Calculated properties

| crystal | space group | method | remark | B/G ratio | longitudinal sound velocity vL [km/s] | speed of sound (transverse waves) [km/s] | mean sound speed [km/s] | Debye temperature θD [K] | minimum lattice thermal conductivity κ_min [W m-1 K-1] |
|---|---|---|---|---|---|---|---|---|---|
| ErCo(CN)₆·4H₂O | Cmcm | r2SCAN+rVV10 | - | 2.79 | 5.14 | 2.53 | 2.84 | 375 | 1.1 |
| BiHf | Pmmn | r2SCAN+rVV10 | metallic, and in good metals electrons carry most of the heat | 1.85 | 2.59 | 1.45 | 1.62 | 161 | 0.34 |
| Cr₂SbTe₆ | P3̄1m | r2SCAN+rVV10 | metallic, and in good metals electrons carry most of the heat | 2.17 | 3.44 | 1.84 | 2.05 | 202 | 0.43 |
| Ca2Ni3Ge2 | Pmma | r²SCAN | metallic, and in good metals electrons carry most of the heat | 1.96 | 5.13 | 2.83 | 3.15 | 359 | 0.88 |